First-principles data

Rb2PtCl6 (rubidium hexachloroplatinate) (Fm-3m, #225) | r2SCAN+rVV10 | pressure dependence of the mean index of refraction d⟨n⟩/dP: 46.84 10⁻³ per GPa | max. stress optical coefficient (SOC): 18.15 per TPa | max. AOFM for longitudinal acoustic waves: 52.75 10⁻¹⁵ s³/kg | maximum n⁷p²/(ρv) for Brillouin scattering: 513 10⁻⁹ m² s/kg